Formula, System, Method, Remark, Result
H/Si(111) (initially one H atop each surface Si) with 5.2 × 10¹⁴ cm⁻² of added HF, "recoil ejection of H from the surface, 1.15 nm² slab at 0 K, H launched along the outward normal from 1.44 Å below the top atom, 1 bond to substrate Si", RPBE on r2SCAN geometries, the same calculation in r2SCAN missed its lab check on differences between elements' cohesive energies, vertical dissociation energy for removing a neutral hydrogen atom at fixed geometry 3.58 eV
"initially bare Ge(100), with buckled dimers (p(2×2)), then modified (added Br: 4.7 per nm²)", "recoil ejection of Br from the surface, kick along the outward normal to the Br atom, which has 1 Br-Ge bond to the surface and is outermost, 1.28 nm² cell at 0 K", r2SCAN+rVV10 on r2SCAN geometries, the same calculation in r2SCAN missed its lab check on differences between elements' cohesive energies, vertical dissociation energy for removing a neutral bromine atom at fixed geometry 3.19 eV
pristine amorphous InGaZnO4 surface, "recoil ejection of Ga from the surface, 1.16 nm² slab at 0 K, Ga launched along the outward normal from 1.28 Å below the top atom, 4 bonds to substrate O", r2SCAN+rVV10 on r2SCAN geometries, not checked against measurements; a learned potential made the glass, vertical dissociation energy for removing a neutral gallium atom at fixed geometry 12.16 eV
"HfO2(-111) (monoclinic), bare slab with 0.8 HBr per nm² added", "recoil ejection of HfBr from the surface, whole HfBr group kicked away from the surface along its normal, ligands shared with neighbours included, 6 Hf-O and 2 Br-Hf surface bonds, Hf 2.03 Å below the topmost atom, 1.31 nm² slab cell at 0 K", r2SCAN+rVV10 on r2SCAN geometries, not checked against measurements, frozen-fragment dissociation energy for loss of neutral HfBr 24.28 eV
"reconstructed a-SiO2 surface with OH, further modified with 0.7 HF per nm²", "recoil ejection of Si(OH)2 from the surface, surface-normal impulse toward the vacuum on all of Si(OH)2, linked to the slab by 2 Si–O bonds, its Si located 2.52 Å below the uppermost atom, 1.45 nm² cell at 0 K", r2SCAN+rVV10 on r2SCAN geometries, not checked against measurements; a learned potential made the glass, frozen-fragment dissociation energy for loss of neutral Si(OH)2 11.31 eV